crystal	space group	system	functional	remark	result
CaIrO3-type magnesium metagermanate	-	biaxial ε∥ = -2%, (010) plane	PBEsol	-	strain energy Es 10.90 meV per atom; average in-plane normal stress (+ tensile, − compressive) -9.884 GPa
Mg3ZnO4	P4/nmm	-1.5% biaxial strain in the (001) plane	r²SCAN	-	strain energy Es 4.815 meV per atom; average in-plane normal stress (+ tensile, − compressive) -5.446 GPa
RbKBr₂F₂	Cmcm	+3% (100) biaxial strain, out-of-plane dimension fixed	PET-MAD-S 1.6+D3(BJ) (machine-learned potential)	-	strain energy Es 8.824 meV per atom; average in-plane normal stress (+ tensile, − compressive) 1.721 GPa
MgGa2SiN4	I-42m	-3% biaxial strain in the (001) plane	PBEsol	-	strain energy Es 14.84 meV per atom; average in-plane normal stress (+ tensile, − compressive) -7.413 GPa
Sn₂HfSiO₆	R3	biaxial ε∥ = -3%, (0001) plane	rVV10	-	strain energy Es 21.49 meV per atom; average in-plane normal stress (+ tensile, − compressive) -7.523 GPa
B₂NP	P4̄m2	biaxial ε∥ = +2.4%, (110) plane	vdW-DF2	-	strain energy Es 15.66 meV per atom; average in-plane normal stress (+ tensile, − compressive) 11.29 GPa
rock-salt SnTe	Fm-3m	-2.25% uniaxial strain along [001]	LDA	-	strain energy Es 7.970 meV per atom; axial stress under uniaxial loading (tensile positive) -3.833 GPa
CdZn6S7	R3m	+5.4% shear strain between [11-20] and [0001]	Stillinger-Weber (force field)	-	strain energy Es 4.779 meV per atom; shear stress 1.481 GPa
titania(B)	-	+0.5% uniaxial deformation along [001]	LDA	-	strain energy Es 0.194 meV per atom; axial stress under uniaxial loading (tensile positive) 1.091 GPa
half-Heusler ScPdSb	F4̄3m	biaxial ε∥ = +1.5%, (001) plane	vdW-DF-C09	-	strain energy Es 4.411 meV per atom; average in-plane normal stress (+ tensile, − compressive) 2.225 GPa
GaO	Imm2	-1% uniaxial strain along [010]	PBEsol	-	strain energy Es 0.444 meV per atom; axial stress under uniaxial loading (tensile positive) -0.927 GPa
FeSi-type cobalt monosilicide	-	-1.5% uniaxial deformation along [111]	WC	-	strain energy Es 2.593 meV per atom; axial stress under uniaxial loading (tensile positive) -5.088 GPa
K₂TlTaSe₄	I4̄2m	biaxial ε∥ = -3.6%, (001) plane	r²SCAN+D3(BJ)+SOC	-	strain energy Es 12.94 meV per atom; average in-plane normal stress (+ tensile, − compressive) -2.003 GPa
La₆MnZnN₂	I4/mmm	+2.4% (110) biaxial strain, out-of-plane dimension fixed	HSE06	doubtful	strain energy Es 9.998 meV per atom; average in-plane normal stress (+ tensile, − compressive) 2.383 GPa
Rb2AgRhH6	P-3m1	-3% biaxial strain in the (0001) plane	PBEsol	-	strain energy Es 4.386 meV per atom; average in-plane normal stress (+ tensile, − compressive) -1.573 GPa
A15 vanadium-gallium	-	under +5.4% shear between [110] and [001]	PET-MAD-S 1.6 (machine-learned potential)	-	strain energy Es 5.096 meV per atom; shear stress 2.257 GPa
indium monotelluride	R3m	biaxial ε∥ = -4.5%, (0001) plane	rev-vdW-DF2	-	strain energy Es 29.80 meV per atom; average in-plane normal stress (+ tensile, − compressive) -3.086 GPa
cadmium germanium phosphide chalcopyrite	-	biaxial ε∥ = +0.5%, (001) plane	SCAN+rVV10	-	strain energy Es 0.318 meV per atom; average in-plane normal stress (+ tensile, − compressive) 0.509 GPa
AlBPSb	P3m1	biaxial ε∥ = +1%, (0001) plane	PBEsol+SOC	-	strain energy Es 2.555 meV per atom; average in-plane normal stress (+ tensile, − compressive) 2.113 GPa
LaScPt₂Zn	I4̄m2	biaxial ε∥ = +3%, (001) plane	PET-OMAD-S (machine-learned potential)	-	strain energy Es 12.89 meV per atom; average in-plane normal stress (+ tensile, − compressive) 3.240 GPa
AuIrS₂	R3̄m	+1% uniaxial deformation along [0001]	r²SCAN	-	strain energy Es 1.559 meV per atom; axial stress under uniaxial loading (tensile positive) 2.583 GPa
WC-type molybdenum phosphide	-	biaxial ε∥ = +1.5%, (112̄0) plane	PET-OMat-S (machine-learned potential)	-	strain energy Es 9.521 meV per atom; average in-plane normal stress (+ tensile, − compressive) 6.936 GPa
YHOSe	P2₁/m	biaxial ε∥ = -1.5%, (001) plane	PBEsol	-	strain energy Es 3.123 meV per atom; average in-plane normal stress (+ tensile, − compressive) -2.067 GPa
B₂AsSb	R3m	+2.4% (0001) biaxial strain, out-of-plane dimension fixed	PBEsol+D3	-	strain energy Es 16.16 meV per atom; average in-plane normal stress (+ tensile, − compressive) 6.822 GPa
Ga4P2AsSb	P3m1	-2% uniaxial strain along [1-100]	CAM-B3LYP	-	strain energy Es 4.042 meV per atom; axial stress under uniaxial loading (tensile positive) -2.848 GPa
In2SnPb	I-4m2	+2% uniaxial strain along [010]	PET-OMAD-S (machine-learned potential)	doubtful: it relaxed to a cell whose proportions differ from the given one's by over 8%	strain energy Es 0.381 meV per atom; axial stress under uniaxial loading (tensile positive) 0.160 GPa
wurtzite cadmium(II) sulfide	-	+1.5% uniaxial deformation along [11̄00]	r²SCAN	-	strain energy Es 0.767 meV per atom; axial stress under uniaxial loading (tensile positive) 0.740 GPa
half-Heusler NbRhSn	-	uniaxial [111] strain of +1.5%, laterally clamped	OFR2	-	strain energy Es 3.187 meV per atom; axial stress under uniaxial loading (tensile positive) 3.810 GPa
TiZr₂S₂Se₄	C2/m	+2.25% (010) biaxial strain, out-of-plane dimension fixed	r²SCAN+D3(BJ)	-	strain energy Es 6.427 meV per atom; average in-plane normal stress (+ tensile, − compressive) 1.843 GPa
La₂Y₂O₄TeSe	Amm2	biaxial ε∥ = +1%, (001) plane	r²SCAN	-	strain energy Es 2.357 meV per atom; average in-plane normal stress (+ tensile, − compressive) 1.853 GPa
GeSiC₂	P4̄m2	biaxial ε∥ = -1.2%, (001) plane	PET-OMAD-S (machine-learned potential)	-	strain energy Es 3.851 meV per atom; average in-plane normal stress (+ tensile, − compressive) -4.715 GPa
Ga₃AlPAs₃	P3m1	biaxial ε∥ = -2%, (0001) plane	PET-OMat-S+D3(BJ) (machine-learned potential)	-	strain energy Es 9.622 meV per atom; average in-plane normal stress (+ tensile, − compressive) -3.587 GPa